{"formula": "calcium metaborate", "sg": "No. 4", "case": "(100)-oriented surface", "xc": "r2SCAN", "surface formation energy [J/m²]": 0.83}
{"formula": "Sc3Si4Bi3", "sg": "No. 189", "xc": "r²SCAN+rVV10", "E_form [eV atom⁻¹]": -0.45}
{"formula": "Co2O(AsO4)", "sg": "No. 15", "xc": "r²SCAN+U", "volume per atom [Å3/atom]": 11.6}
{"formula": "Li2Cr2B4O9(OH)3", "sg": "No. 7", "xc": "r²SCAN+U", "E_form [eV atom⁻¹]": -2.19}
{"formula": "NbNi3Se5", "sg": "No. 12", "xc": "r²SCAN+rVV10", "largest atomic magnetic moment [Bohr magnetons]": 1.19, "μ0M [T]": 0.00, "abs(P(EF)) [%]": 59}
{"formula": "Cu3Ge2Sb5", "sg": "No. 1", "xc": "r²SCAN+rVV10", "density ρ [g/cc]": 6.78, "energy relative to competing phases [meV atom⁻¹]": 39, "atomization energy per atom [eV atom⁻¹]": 3.41, "N(EF) [per eV per atom]": 0.16}
{"formula": "Ti4CO2", "sg": "No. 12", "xc": "r²SCAN+rVV10", "E_form [eV atom⁻¹]": -1.94}
{"formula": "SrLaNbO5", "sg": "No. 14", "case": "spin-unpolarized", "xc": "r2SCAN", "E_form [eV atom⁻¹]": -3.31}